| compound | symmetry | functional | result |
|---|---|---|---|
| Am1 O1 Sb1 Zn1 | #129 | DFT-r2SCAN | (ρλ)_max (worst transport axis) 130 ×10⁻¹⁶ Ω m²; transport spin polarisation -32 % |
| In1 Ni2 Ti1 | #225 | DFT-r2SCAN | bulk modulus B 164 GPa |
| Al6 Ga1 Hf2 | #12 | DFT-r2SCAN | NN Al–Al separation 2.65 Å; dNN(Hf–Ga) 2.73 Å |
| La3 N1 Ni1 | #62 | DFT-r2SCAN | real part of the dielectric constant at a wavelength of 633 nm -1.5; ε″(633 nm) 15 |